| formula | symmetry | system | functional | result |
|---|---|---|---|---|
| RuPdSi4 (ruthenium palladium silicide) | R-3m, #166 | - | PET-OMat-S (machine-learned potential) | GH 17.39 GPa; VRH Young's modulus 50.19 GPa; c11 168.1 GPa; c12 136.5 GPa; c13 132.4 GPa; c33 179.6 GPa |
| CdZnSn2O6 | R3 | - | DFT-PBEsol | electron effective mass 0.18 m0 |
| MoS2 (molybdenum sulfide) | - | nanosheet | DFT-PBEsol | calculated bandgap energy 1.8 eV |
| Pt2SnS3Se3 | P3m1, #156 | +0.75% uniaxial strain along [11-20] | rev-vdW-DF2 | cell volume per atom 21 Å³/atom |